{"compound": "interstitial O at the asymmetric 104° grain boundary (2 -3 5)/(-1 0 -1) in MnP-type NiSi", "system": "site ranked 80 of 156 from the most stable by a learned potential, 0.79 solute atoms per nm²", "method": "RPBE", "remark": "not checked against measurements; may depend on the cell's size", "segregation energy relative to the most stable site in bulk NiSi (negative if bound) [eV]": -0.40}